First-principles data

Compound & Space group & Case & Theory & E$_{vac}$ − E$_{VBM}$ [eV] \\
\hline
LaCuO3 & Ama2 & (010) surface, 12.7 Å film & DFT (r2SCAN) & 4.9 \\
LaSbP$_{2}$ (010) & No. 8 & 7.9 Å thick film & LAK & 4.6 \\
MgHg$_{4}$STe$_{4}$ (100) & No. 119 & 4.5 Å thick film & r2SCAN+D3(BJ)-ATM & 5.4 \\
ScZrTaO6 & P42nm & (100) surface, 4.8 Å film & r2SCAN+D3(BJ) & 8.0 \\
LaHBr$_{2}$ & No. 194 & free-standing 2D crystal, 2-layer-thick film & rev-vdW-DF2 & 7.2 \\
TeSe$_{2}$ & No. 5 & free-standing 2D crystal, 5-layer-thick film & rVV10 & 5.2 \\
K$_{3}$Na$_{3}$Bi$_{2}$ (11$\bar{2}$0) & No. 156 & 8.4 Å thick film & HSEsol & 2.9 \\
Cd$_{3}$Hg$_{2}$S$_{4}$Se (100) & No. 119 & 4.2 Å thick film & hybrid DFT (HSE06) & 6.0 \\